Calculated properties

HSE03 gives the (100) surface of In3AsSb2 (space group Imm2) (9.2 Å film) an EA of 3.8 eV.
DFT-LDA gives a sheet of Pt2Se3Te (space group P3m1) (1 layer) (remark: doubtful: the gap is so narrow that the bands may be crossed or inverted) a computed bandgap of 0.0 eV.
DFT-LDA predicts that a sheet of TiSnSSe3 (space group Pm) (1 layer) (remark: doubtful: it includes the strain energy of another functional's geometry) has a formation energy of -0.7 eV atom⁻¹.
HSE06@PBE predicts that a (110)-oriented rutile germanium(IV) oxide surface (space group P4$_{2}$/mnm, No. 136) (t$_{film}$ = 12.5 Å) has a computed bandgap of 3.2 eV. Experiment gives bulk GeO2 (rutile, P42/mnm) an optical gap of 5.35 eV (direct-allowed transition).
DFT (PBEsol) predicts that Ga3BNP3 (space group Amm2) has a unit-cell parameter a of 3.484 Å, a b of 7.087 Å, a unit-cell edge length c of 10.05 Å, a calculated density of 4.374 g/cc, a mean NN distance of 1.983 Å and an average Ga nearest-neighbor distance of 1.990 Å.
DFT (PBEsol) predicts that pyrochlore Mn$_{2}$In$_{2}$O$_{7}$ has a largest on-site spin moment of 2.761 μB.
PBEsol+D3(BJ) predicts that Mg$_{4}$Pb$_{2}$I$_{11}$Br (space group Pm, No. 6) has a formation energy of -1.6 eV atom⁻¹.
DFT (PBEsol) predicts that a (001)-oriented B20 manganese silicide surface (t$_{film}$ = 6.7 Å) has a mean NN distance of 2.324 Å, a film thickness t from the outermost nuclear positions of 5.263 Å and a separation of the closest pair of atoms of 2.304 Å.
DFT (r2SCAN) predicts that body-centered cubic gold has a bulk modulus B$_{0}$ of 153 GPa. Experimentally, Au (fcc, Fm-3m) has a bulk modulus of 173.5 GPa (298 K).
PBE+D3 predicts that Ga3PAs2 (space group Imm2) has a formation energy of -0.4 eV atom⁻¹.
LDA (VWN) gives the (100) facet of Lu-Pd-In compound Lu$_{2}$Pd$_{2}$In (space group P4/mbm, No. 127) (t$_{film}$ = 3.8 Å) a computed bandgap of 0.0 eV.
DFT-LDA predicts that a sheet of Hf2S2SeTe (space group Pm) (1 layer) (remark: doubtful) has a work function φ of 5.1 eV.
HSE06@PBE gives a 2D sheet of H$_{4}$CdZnO$_{4}$ (space group P2/m, No. 10) (1L nanosheet) a computed bandgap of 4.0 eV.
DFT (PBEsol) predicts that the (11-20) surface of Y2CH2 (space group P-3m1) (5.4 Å film) has a film thickness t from the outermost nuclear positions of 3.552 Å and a separation of the closest pair of atoms of 2.128 Å.
DFT (PBE) predicts that the (10-10) facet of aluminum gallium nitride (AlGa$_{5}$N$_{6}$) (space group P31m, No. 157) (t$_{film}$ = 9.6 Å) has an EA of 4.0 eV.
DFT (PBEsol) gives a sheet of WS2 an ionization energy of 5.8 eV.